First-principles data

ZrFe<sub>2</sub>Zn<sub>20</sub> (Fd-3m, no. 227) by HSE06 -> enthalpy of formation 0.00 eV/atom
α-AgVO<sub>3</sub>(0 0 1) surface, 5.3 Å thin film by HSE06 -> VBM depth below vacuum 7.93 eV
CsLiPbSe<sub>2</sub> (C2/m, no. 12) by LDA (remark: doubtful: it includes the strain energy of another functional's geometry) -> enthalpy of formation -1.01 eV/atom
Ti2S3 (R-3), Sn substituting for Ti (site 2 of 3), 1 in 12 by GFN1-xTB (tight binding) -> D(E) averaged from about 0.4 eV below to about 0.4 eV above E<sub>F</sub> 2.390 states/eV per atom
V2ReMoS8 (Pmm2), neutral Mo interstitial, 24-atom cell, from the pure elements by r2SCAN+rVV10 -> formation energy 1.72 eV
InBiO<sub>4</sub>(1 0 0) surface (Cmmm, no. 65), 10.2 Å thin film by v2-sregTM -> work function φ 7.26 eV
PtPdCu<sub>2</sub>, slab cut parallel to the (110) plane, t ≈ 8 Å, outermost Cu atoms replaced with Mg by HSE06 -> calculated energy band gap 0.00 eV
Mg3La4Ag (P4/mmm), Hg substituting for Ag, 1 in 4 by HSE06 -> D(E) averaged from about 0.4 eV below to about 0.4 eV above E<sub>F</sub> 0.849 states/eV per atom
Mn<sub>5</sub>B<sub>2</sub>Ge (I4/mcm, no. 140) by PBEsol+DMFT -> highest long-lived on-site d-electron moment in the paramagnetic (PM) phase 1.621 μB, largest unscreened (instantaneous) d-shell local moment 2.488 μB
KHBr<sub>2</sub> (I4/mcm, no. 140) by r2SCAN -> cell length a 7.359 angstrom, c-axis length 8.171 angstrom, crystallographic density D<sub>x</sub> 3.001 g cm⁻³, nearest-neighbor distance averaged over all atoms 2.134 angstrom, mean K–neighbor distance (8 nearest neighbors) 3.428 angstrom
V<sub>5</sub>Ga<sub>3</sub>(1 0 0) surface (I-4m2, no. 119), 7.3 Å thin film by HSE06 -> calculated energy band gap 0.00 eV
LaRu<sub>2</sub>In<sub>2</sub>B (P4/mmm, no. 123), Ga<sub>B</sub> defect, 1 of 4 replaced by LDA (remark: doubtful: it includes the strain energy of another functional's geometry) -> substitution energy 0.09 eV
Ta6Ru7 (R-3m) by PET-MAD-S 1.6 (machine-learned potential) -> B<sub>0</sub> 256 GPa
TiRhP (P31m, no. 157), As<sub>P</sub> defect (next to 6 Rh and 3 Ti), 1 of 9 replaced by LDA (remark: doubtful: it includes the strain energy of another functional's geometry) -> substitution energy 1.18 eV
La<sub>3</sub>Ni<sub>2</sub>N<sub>3</sub>P<sub>2</sub> (I4/mmm, no. 139) by r2SCAN -> D(E) averaged from about 0.2 eV below to about 0.2 eV above E<sub>F</sub> 0.319 states/eV per atom
Sr2AsBr (I41/amd) by PBEsol -> B<sub>0</sub> 32 GPa
CdNb<sub>2</sub>O<sub>6</sub> (Amm2, no. 38) by HSE06 -> crystallographic density D<sub>x</sub> 3.715 g cm⁻³, nearest-neighbor distance averaged over all atoms 1.880 angstrom, cell length a 5.554 angstrom, unit-cell parameter b 5.939 angstrom, c-axis length 10.69 angstrom, avg. NN distance (Nb) 1.733 angstrom; vs experimental value: CdNb2O6 (Pbcn): density 5.93 g/cm³ (single crystal, 290 K)
WMo9Ge6 (C2), V substituting for Mo (6-fold site), 1 in 18 by vdW-DF-cx -> D(E) averaged from about 0.4 eV below to about 0.4 eV above E<sub>F</sub> 0.674 states/eV per atom
Hf<sub>2</sub>ZrNi (Pnma, no. 62) by WC -> D(E) averaged from about 0.4 eV below to about 0.4 eV above E<sub>F</sub> 1.052 states/eV per atom
Co<sub>2</sub>Pt(1 1 0) surface (I4/mmm, no. 139), 9.3 Å thin film by LDA (remark: doubtful: it includes the strain energy of another functional's geometry) -> E<sub>surf</sub> 2.79 J m-2
Cd<sub>2</sub>OSe(1 1 0) surface (Cmc2<sub>1</sub>, no. 36), 10.8 Å thin film by HSE06 (remark: doubtful: the cells may differ in a second way, such as a distortion that only some of them made, so their differences needn't come from the stated change) -> conduction band minimum below the vacuum level 4.57 eV
Ga<sub>5</sub>N<sub>2</sub>P<sub>2</sub>Sb (Cm, no. 8), V<sub>P</sub><sup>0</sup> defect (site 2 of 2), 30-atom supercell by PBEsol -> average nearest-neighbor outward relaxation at the defect site -0.371 angstrom, largest displacement magnitude among host-lattice atoms 0.540 angstrom
Co<sub>3</sub>PdNi(0 1 0) surface (Cmcm, no. 63), 11.2 Å thin film by LDA (VWN) -> D(E) averaged from about 0.2 eV below to about 0.2 eV above E<sub>F</sub> 0.915 states/eV per atom, spin polarization near E<sub>F</sub> -63.14 %, highest spin moment of any atom 1.779 μB
Y<sub>3</sub>GaSe<sub>2</sub>(0 1 0) surface (Immm, no. 71), 5.7 Å thin film by HSE06 (remark: doubtful) -> work function φ 3.22 eV